DFT results

Formula  Space group  System  Method  Result
BaPtBiO6  P312, trigonal  -  MACE-MPA-0 (machine-learned potential)  lowest zone-centre optic mode frequency (negative when imaginary) 74.89 1/cm
Cs2SeI4  I4/mmm, tetragonal  +3% biaxial strain parallel to (001)  r²SCAN+D4  lowest zone-centre optic mode frequency (negative when imaginary) 16.38 1/cm; average high-frequency dielectric constant 3.499; direction-averaged n(0) 1.871